Computed values

Task: estimate the MS1 result for an antimony substitutional on calcium (Sb(Ca)) in SrCaSn2O6 (space group #31) (1 in 4) (remark: doubtful: it includes the strain energy of another functional's geometry).
Answer: ΔE_sub 6.29 eV

Task: estimate the HSE06 result for a lead substitutional on sodium (Pb(Na)) in NaLiS (space group #129) (6.25% Pb).
Answer: calculated widest gap in the density of states around E_F 2.163 eV, calculated highest occupied to lowest unoccupied eigenvalue gap 1.155 eV, total spin magnetic moment of the cell 1 μ_B and largest local magnetic moment (spin contribution) 0.315 μ_B

Task: estimate the r²SCAN+D3(BJ) result for dicalcium silicate(010) surface (space group #15) (11.0 Å film).
Answer: calculated bandgap 4.34 eV

Task: estimate the r2SCAN result for an indium substitutional on palladium (In(Pd)) (6-fold site) in Pd7ZnAs2Te2 (space group #12) (1 in 28).
Answer: ΔE_sub 0.39 eV

Q: What does MACE-MPA-0 (machine-learned potential) give for V3BC (space group #63)?
A: The aggregate shear-wave velocity V_S is 4.336 km/s and the Debye characteristic temperature from elastic data is 668.7 K.

Task: estimate the DSH result for a neutral Pt-on-Si antisite in Ti5Pt5Ge3Si2 (space group Imm2) (30-atom cell) (remark: doubtful: the moment doesn't fit the electron count, so bands are partly filled on this k-mesh).
Answer: calculated widest gap in the density of states around E_F 0.699 eV, calculated highest occupied to lowest unoccupied eigenvalue gap 0.000 eV, total spin magnetic moment of the cell 1 μ_B and largest local magnetic moment (spin contribution) 0.207 μ_B

Task: estimate the PBEsol result for InAl2As3 (space group #31) (remark: without LO-TO splitting).
Answer: highest-frequency Γ mode without LO–TO splitting 364 1/cm

Task: estimate the MS-B86bl result for a neutral W vacancy (14-fold site) in Ta2VW3 (space group P4/mmm) (24-atom cell, from the pure elements) (remark: doubtful: it includes the strain energy of another functional's geometry).
Answer: E_form 3.63 eV

Q: What does r2SCAN give for Au13Ag3 (space group #38)?
A: The unit cell dimension a is 8.144 Å, the length of lattice vector b is 8.303 Å and the cell length c is 8.277 Å.

Q: What does LDA (VWN) give for ZrVN2 (space group #156)?
A: The average DOS within approximately ±0.4 eV of the Fermi level is 0.616 states/eV per atom.

Task: estimate the AM05 result for a tantalum substitutional on gold (Ta(Au)) in β-Ti3Au (space group #223) (1 in 8).
Answer: average DOS within approximately ±0.4 eV of the Fermi level 1.263 states/eV per atom

Q: What does r²SCAN+SOC give for a neutral molybdenum-on-niobium antisite defect (Mo(Nb)) (site 2 of 3) in Nb2MoN3 (space group #187) (48-atom cell, from the pure elements)?
A: The E_form is 2.03 eV.